[PBEsol] RuO2 (space group P42/mnm), +2.4% biaxial strain in the (001) plane, other dimensions held: density of electronic states g(E) within roughly 0.2 eV on either side of the Fermi level = 0.639 states/eV per atom, ΔE vs. the undeformed cell = 19.78 meV atom⁻¹, direction-averaged in-plane stress σ_ip (positive for tension) = 12.42 GPa
[LDA] CaGa2 (space group Imma): density of electronic states g(E) within roughly 0.2 eV on either side of the Fermi level = 0.318 states/eV per atom
[r2SCAN+rVV10] SbO (space group Pm-3m, cubic) (remark: doubtful): density of electronic states g(E) within roughly 0.2 eV on either side of the Fermi level = 0.210 states/eV per atom
[PBEsol] VSnS4, two-dimensional crystal, +2% in-plane uniaxial strain perpendicular to the shortest lattice vector: density of electronic states g(E) within roughly 0.2 eV on either side of the Fermi level = 0.447 states/eV per atom, spin polarization near the Fermi level = 48.60 %, maximum spin magnetic moment on a single atom = 0.695 Bohr magnetons, ΔE vs. the undeformed cell = 3.111 meV atom⁻¹, uniaxial stress (tension positive) = 1.389 N/m
[LDA] Ga4Sb3As (space group P-43m), +2% uniaxial strain along [001], other dimensions held: density of electronic states g(E) within roughly 0.2 eV on either side of the Fermi level = 0.025 states/eV per atom, ΔE vs. the undeformed cell = 2.976 meV atom⁻¹, applied uniaxial stress (σ > 0 for tension) = 1.798 GPa
[PBE] TiWCo4 (space group F-43m, cubic), uniaxial strain ε = -3% along [110]: density of electronic states g(E) within roughly 0.2 eV on either side of the Fermi level = 1.577 states/eV per atom, spin polarization near the Fermi level = -18.37 %, maximum spin magnetic moment on a single atom = 0.512 Bohr magnetons, ΔE vs. the undeformed cell = 11.58 meV atom⁻¹, applied uniaxial stress (σ > 0 for tension) = -10.08 GPa
[LDA+SOC] YI (space group P-3m1, trigonal): density of electronic states g(E) within roughly 0.2 eV on either side of the Fermi level = 1.449 states/eV per atom, mean carrier speed at the Fermi energy = 2.013 10⁵ m/s
[PBEsol] NaCl-type HfC, (001) plane strained biaxially by -0.5%: density of electronic states g(E) within roughly 0.2 eV on either side of the Fermi level = 0.144 states/eV per atom, ΔE vs. the undeformed cell = 1.209 meV atom⁻¹, direction-averaged in-plane stress σ_ip (positive for tension) = -3.160 GPa
[PBE] Ta2Nb4C3 (space group C2/m, monoclinic), 39% unlike-species pairs, C2/m ordering: density of electronic states g(E) within roughly 0.2 eV on either side of the Fermi level = 0.351 states/eV per atom
[PBEsol] FeNiB (space group Ima2), +1.2% biaxial strain in the (001) plane: density of electronic states g(E) within roughly 0.2 eV on either side of the Fermi level = 0.776 states/eV per atom, spin polarization near the Fermi level = -33.97 %, maximum spin magnetic moment on a single atom = 1.863 Bohr magnetons, ΔE vs. the undeformed cell = 2.857 meV atom⁻¹, direction-averaged in-plane stress σ_ip (positive for tension) = 4.527 GPa
[LAK] Nb2CO (space group P-6m2), +4.5% shear strain between [11-20] and [1-100]: density of electronic states g(E) within roughly 0.2 eV on either side of the Fermi level = 0.075 states/eV per atom
[PBEsol] WNbS4 (space group P-6m2), on the lattice of WReS4: density of electronic states g(E) within roughly 0.2 eV on either side of the Fermi level = 0.413 states/eV per atom